Calculated properties

Compound  Space group  Case  Theory  Remark  Result
KNa2Tl  Fm-3m  -  r²SCAN  -  density 3.51 g/cc; E$_{compound}$ − E$_{competing}$ phases 62 meV/atom; E$_{coh}$ 1.32 eV per atom; DOS at E$_F$ 0.83 per eV per atom
UNa3F8  I4/mmm  -  r2SCAN+U  the magnetic order is undecided  largest atomic magnetic moment 0.86 μB; μ$_{0M}$ 0.07 T; energy gain of the FM state over the most stable alternative spin configuration 0.0 meV per magnetic atom
cubic ThTeSe  #198  -  r²SCAN  -  formation energy -1.7 eV per atom
tetragonal K$_3$In$_2$Br$_5$  #139  -  r2SCAN+rVV10  -  net spin moment 0.0 μ_B/atom
NiTa2SeS4  Cmcm  -  HSE06  -  computed energy band gap 0.1 eV
tetragonal Cs$_2$LiFeF$_6$  #123  -  r2SCAN+U  -  formation energy -2.9 eV per atom
orthorhombic K$_2$Al$_2$As$_2$O$_7$  #44  -  r2SCAN+rVV10  -  formation energy -2.3 eV per atom
monoclinic AgI$_2$Cl  #8  -  r2SCAN+rVV10  -  net spin moment 0.0 μ_B/atom
trigonal Tl$_3$Fe$_2$Cl$_9$  #164  transition: Néel  r2SCAN+U+rVV10 fit to orders, Monte Carlo  -  T_N from exchange constants fitted to spin-configuration energies 139 K
cubic Ta$_4$Rh$_3$B$_3$  #221  -  r²SCAN  -  net spin moment 0.0 μ_B/atom
orthorhombic Na$_3$CuGe$_4$  #59  -  PBE  -  net spin moment 0.0 μ_B/atom
hexagonal Th$_7$Au$_3$  #186  -  r²SCAN  -  formation energy -0.4 eV per atom